With r²SCAN+rVV10, we obtain for a surface Al atom (bonded to 5 O; 2.5 Å below the adsorbate-free surface's top heavy atom) beside intact adsorbed RuCp2 on bare a-Al2O3 (adsorbed at a surface density of 0.90 × 10¹⁴ per cm²) (remark: one small patch, and a learned potential made the glass; a bond of the surface opens) a shortest Al–O bond length of 1.77 Å and a max. Al-O bond distance of 2.11 Å.